Calculated properties

* BaMg3Ga2 (P-1), neutral Mg vacancy (next to 3 Ga and 6 Mg), 36-atom cell, from the pure elements: PBEsol formation energy 1.25 eV
* (11-20)-oriented ordered In0.25Al0.75As0.5Sb0.5 surface (P3m1), 6.4 Å thick: HSE03 (remark: doubtful: it includes the strain energy of another functional's geometry) surface energy 0.50 J/m2
* La2Au4Ga3Sb (P-4m2), neutral La vacancy, 30-atom cell, from the pure elements: BEEF-vdW (remark: doubtful: it includes the strain energy of another functional's geometry) formation energy 3.51 eV
* MoAl4 (Cm), Ni substituting for Al (site 2 of 7), 1 in 24: MACE-MPA-0 (machine-learned potential) substitution energy 0.68 eV
* Pt3In2 (P63/mmc), Hg substituting for In (site 2 of 3), 1 in 16: HSE06 density of states within about 0.4 eV of the Fermi level 0.200 states/eV per atom
* AuClF (C2/c): HSE06+D3(BJ) density of states within about 0.4 eV of the Fermi level 0.256 states/eV per atom, energy of mixing from AuF2 and AuCl2 in the Cmce structure -4.862 meV/atom
* (010)-oriented AlAg2 surface (Cm), 4.4 Å thick: r2SCAN surface energy 1.14 J/m2
* GaCuCl2I2 (P1), neutral I-site vacancy (site 2 of 2), 36-atom cell, chemical potentials of the pure elements: LDA (remark: doubtful: it includes the strain energy of another functional's geometry) formation energy 2.72 eV